First-principles data

monoclinic Cu2AsPO7 (space group #8) / r²SCAN / band gap pressure coefficient: -57.4 meV/GPa / computed dE_g/d ln V: 4.51 eV / computed direct band gap deformation potential ∂Eg,dir/∂ln V: 4.66 eV / log-log slope of magnetic moment versus volume: 0.01 / bulk modulus B: 78.6 GPa
C8H12MnN10O2 (space group Cc) / r2SCAN+rVV10 / band gap pressure coefficient: -118 meV/GPa / computed dE_g/d ln V: 1.61 eV / computed direct band gap deformation potential ∂Eg,dir/∂ln V: 1.61 eV / log-log slope of magnetic moment versus volume: 0.01 / bulk modulus B: 13.6 GPa
hexagonal strontium silver arsenide SrAgAs (space group #194) / r²SCAN / band gap pressure coefficient: 63.7 meV/GPa / computed dE_g/d ln V: -3.30 eV / computed direct band gap deformation potential ∂Eg,dir/∂ln V: -3.30 eV / bulk modulus B: 51.8 GPa
triclinic C12H9CdN3O4 (space group #2) / r2SCAN+rVV10 / band gap pressure coefficient: -43.9 meV/GPa / computed dE_g/d ln V: 0.78 eV / computed direct band gap deformation potential ∂Eg,dir/∂ln V: 0.41 eV / bulk modulus B: 17.7 GPa
tetragonal radium calcium bismuth oxide Ra2Ca2Bi2O (space group #139) / r2SCAN+rVV10 / band gap pressure coefficient: -67.7 meV/GPa / computed dE_g/d ln V: 2.62 eV / computed direct band gap deformation potential ∂Eg,dir/∂ln V: 2.62 eV / bulk modulus B: 38.7 GPa
orthorhombic mercury cadmium sulfide Hg2CdS3 (space group #36) / r2SCAN+rVV10 / band gap pressure coefficient: 26.7 meV/GPa / computed dE_g/d ln V: -1.65 eV / computed direct band gap deformation potential ∂Eg,dir/∂ln V: -1.65 eV / bulk modulus B: 62.0 GPa
orthorhombic NiFeO5P (space group #62) / r2SCAN+U / band gap pressure coefficient: 2.1 meV/GPa / computed dE_g/d ln V: -0.32 eV / computed direct band gap deformation potential ∂Eg,dir/∂ln V: -0.27 eV / log-log slope of magnetic moment versus volume: 0.06 / bulk modulus B: 151 GPa
orthorhombic GaSr2SbTe5 (space group #36) / r2SCAN+rVV10 / band gap pressure coefficient: -8.1 meV/GPa / computed dE_g/d ln V: 0.29 eV / computed direct band gap deformation potential ∂Eg,dir/∂ln V: 0.12 eV / bulk modulus B: 36.4 GPa
rhombohedral potassium lutetium sulfide (space group #166) / r²SCAN / band gap pressure coefficient: -54.3 meV/GPa / computed dE_g/d ln V: 2.70 eV / computed direct band gap deformation potential ∂Eg,dir/∂ln V: 2.51 eV / bulk modulus B: 49.7 GPa
hexagonal Mg2Ba2GeSi (space group #187) / r²SCAN / band gap pressure coefficient: -21.1 meV/GPa / computed dE_g/d ln V: 0.74 eV / computed direct band gap deformation potential ∂Eg,dir/∂ln V: -1.56 eV / bulk modulus B: 34.8 GPa
CuScTe2 (space group R3m) / r2SCAN+rVV10 / band gap pressure coefficient: -55.9 meV/GPa / computed dE_g/d ln V: 3.45 eV / computed direct band gap deformation potential ∂Eg,dir/∂ln V: 1.88 eV / bulk modulus B: 61.7 GPa
trigonal strontium calcium rhenium nitride Sr3CaRe2N6 (space group #164) / r²SCAN / band gap pressure coefficient: -58.1 meV/GPa / computed dE_g/d ln V: 4.37 eV / computed direct band gap deformation potential ∂Eg,dir/∂ln V: 4.52 eV / bulk modulus B: 75.2 GPa
fluckite CaMn(HAsO4)2·2H2O / r2SCAN+U+rVV10 / band gap pressure coefficient: -18.3 meV/GPa / computed dE_g/d ln V: 0.87 eV / computed direct band gap deformation potential ∂Eg,dir/∂ln V: 0.87 eV / log-log slope of magnetic moment versus volume: 0.02 / bulk modulus B: 47.5 GPa
Ag3(AsF6)F2 (space group C222) / r2SCAN+rVV10 / band gap pressure coefficient: -142 meV/GPa / computed dE_g/d ln V: 2.09 eV / computed direct band gap deformation potential ∂Eg,dir/∂ln V: 2.09 eV / bulk modulus B: 14.8 GPa
GaTaO4 (space group Pna21) / r²SCAN / band gap pressure coefficient: 13.3 meV/GPa / computed dE_g/d ln V: -2.85 eV / computed direct band gap deformation potential ∂Eg,dir/∂ln V: -3.02 eV / bulk modulus B: 214 GPa
monoclinic TiSmO3Cl (space group #12) / r²SCAN (remark: 4f levels left out) / band gap pressure coefficient: 16.5 meV/GPa / computed dE_g/d ln V: -1.56 eV / computed direct band gap deformation potential ∂Eg,dir/∂ln V: -1.43 eV / bulk modulus B: 94.5 GPa